Computed values

Q: What does SevenNet-0 (machine-learned potential) give for Al2TaNbSe8 (C2/m) (remark: without LO-TO splitting)?
A: The top zone-centre optical mode is 366 cm^-1.

Task: estimate the PBEsol result for In6CrO12 (R-3).
Answer: mass density 6.824 g/cc, mean nearest-neighbour distance 1.982 Å, a 9.385 Å, c-axis length 8.928 Å and average distance from the Cr site to its 6 nearest neighbors 1.847 Å